Computed values

gas-phase ligand exchange Mo(N(CH3)2)4 + BH3 → MoH(N(CH3)2)3 + BH2N(CH3)2 by ωB97M-V//ωB97X-D3(BJ) (remark: not checked against measurements) => enthalpy of the singlet transition state for step 2 of 2 relative to the separated reactants at 298 K -93.4 kJ mol⁻¹
vapor-phase oxidative addition (OA) step MoCl₄ + N₂H₄ → Mo(NH₂)₂Cl₄ by CCSD(T)//ωB97X-D3(BJ) (remark: the same calculation in ωB97M-V missed its lab check on activation energies; its basis overbinds saddles with such heavy atoms, so the barrier is probably too low) => enthalpy of the transition state at 298 K relative to the separated reactants for step 2 of 2 on the triplet pathway 40.2 kJ mol⁻¹